First-principles data

DD-r2SCAN gives La on Hf's site in HfO2 in Pca21 (net spin 3 μB at charge +2 and 2 μB at charge +1) (remark: the same atoms are lower as another defect; the spin is unsure; from an extrapolated curve; such barriers missed their lab check, and real ones can be far lower) a ΔE_b for hole capture, q = +1 (classical, from potential energy curves along the configuration coordinate) of 0.04 eV and an activation barrier for capture of a hole at charge +1, Marcus model of 0.06 eV.
DFT-HSE06 gives a substitutional titanium impurity at the aluminum site in w-AlN (total magnetization (μB): 0 for q = +1, 1 for q = 0) (remark: from an extrapolated curve; such barriers missed their lab check, and real ones can be far lower) a classical barrier to electron trapping by the defect in charge state +1, from configuration-coordinate curves of 0.45 eV.